Calculated properties

NH4⁺-assisted Ti–O cleavage by aqueous HF2⁻ in the Ti(OH)3-OTi(OH)3 model of TiO2, route starting with metal binding of the new group, in 1 M pre-associated etchant with 3 extra explicit solvent waters by PBE0-D3(BJ)/SMD//B3LYP-D4 (remark: this method missed its lab check; includes the metal's uptake of water; the metal may hold too few waters; forms with a further bridge, which can be much lower, were left out) => relative Gibbs energy of the pre-reactive complex (25 °C, separated reactants as zero) 15.0 kJ mol⁻¹, Gibbs free energy difference ΔG at 25 °C of transition state 1 (Ti-F formation accompanied by H transfer) with respect to the sum of the isolated reactants 19.7 kJ mol⁻¹, Gibbs free energy at 25 °C of intermediate Int1 (after the metal binds a new ligand other than water, before bond cleavage) referenced to the infinitely separated reactants -10.6 kJ mol⁻¹, Gibbs energy at 25 °C of the second transition state, where the titanium–fluorine bond forms, referenced to infinitely separated reactants -12.3 kJ mol⁻¹, second-intermediate free energy referenced to the free reactants (bond not yet broken, entering group other than water bonded to the metal, 25 °C) -43.5 kJ mol⁻¹, TS3 free energy referenced to the free reactants (H transfer, 25 °C) -14.0 kJ mol⁻¹
aqueous cleavage of the Si-O bond of Si(CH3)2-O in the ring Si(CH3)2O(SiH2O) (a cluster model of a low-k organosilicate) by water, associative pathway in pure water, 3 extra explicit H2O by LC-ωPBE-D3(BJ)/SMD//B3LYP-D4 (remark: this method missed its lab check) => relative Gibbs energy of the pre-reactive complex (25 °C, separated reactants as zero) 22.9 kJ mol⁻¹, ΔG‡(TS1) vs. separated reactants (Si–O formation, 25 °C) 33.7 kJ mol⁻¹, free energy of the adduct intermediate relative to the isolated reactants at 25 °C 30.4 kJ mol⁻¹, relative free energy of TS2 at 25 °C (Si-O cleavage, separated reactants taken as zero) 56.5 kJ mol⁻¹, ΔG of the product complex vs. separated reactants (25 °C) -79.7 kJ mol⁻¹
hydrolysis of the Ge–Si bond in the SiGe cluster model Ge(SiH3)(OH)2-SiH3 by H2O in aqueous solution, 2 additional explicit water molecules, pure water, direct pathway without an adduct by r2SCAN-D4/SMD//B3LYP-D4 (remark: this method missed its lab check) => relative Gibbs energy of the pre-reactive complex (25 °C, separated reactants as zero) 10.2 kJ mol⁻¹, Gibbs free energy of the first transition state (Ge-O bond formation and Ge-Si bond cleavage) relative to the separated reactants at 25 °C 156.2 kJ mol⁻¹, free energy at 25 °C of the bond-cleaved intermediate with a new group on the centre, relative to the isolated reactants 146.7 kJ mol⁻¹, ΔG of the product complex vs. separated reactants (25 °C) -12.4 kJ mol⁻¹